First-principles data

Q: What does r²SCAN give for the (001) surface of LiUN2 (I41/amd) (11.0 Å film) (remark: doubtful: so small a gap may close between the k-points)?
A: The theoretical E$_{gap}$ is 0.08 eV.